Computed values

Within HSE06+D3, Na4NbS2F3 (R3m) is found to have a calculated band gap of 1.9 eV.

monoclinic ReSeBr3 (C2/m, no. 12) was studied in DFT-HSE06, where its calculated band gap equals 0.7 eV.